DFT results

At the DFT-HSE06 level, a neutral vacancy on the oxygen sublattice (2-fold site) in AuAsO3 (C2/m, No. 12) (pure-element reservoirs, 30-atom supercell) (remark: doubtful: it includes the strain energy of another functional's geometry) shows a formation energy of 3.25 eV.
At the PET-OMat-S (machine-learned potential) level, a neutral Cu vacancy in CuGa4Al (I4/mcm) (24-atom cell, from the pure elements) shows a formation energy of 0.51 eV.
According to r²SCAN+rVV10, the neutral oxygen self-interstitial in Zn7MgO8 (C2/m, No. 12) (pure-element reservoirs, 48-atom supercell) has a formation energy of 1.89 eV.
According to DFT-HSE06, a neutral vacancy on the gold sublattice in AlAu2La2 (P4/mbm, No. 127) (pure-element reservoirs, 30-atom supercell) (remark: doubtful: it includes the strain energy of another functional's geometry) has a formation energy of 1.58 eV.
At the DFT-r2SCAN level, a neutral Se vacancy (site 1 of 3) in Mo2Se3Te (R3m) (24-atom cell, from the pure elements) (remark: doubtful: it includes the strain energy of another functional's geometry) shows a formation energy of 3.08 eV.
At the MACE-MPA-0 (machine-learned potential) level, a neutral Sc-on-Hf antisite in ScHf3N2 (P-3m1) (36-atom cell, from the pure elements) shows a formation energy of 0.02 eV.
According to rev-vdW-DF2, a neutral indium-on-gold antisite in In4AuIrSr2 (Amm2, No. 38) (pure-element reservoirs, 32-atom supercell) has a formation energy of 0.96 eV.
According to PET-OMat-S (machine-learned potential), a neutral titanium-on-copper antisite in Al3CuTi2 (R-3m, No. 166) (pure-element reservoirs, 48-atom supercell) has a formation energy of 1.29 eV.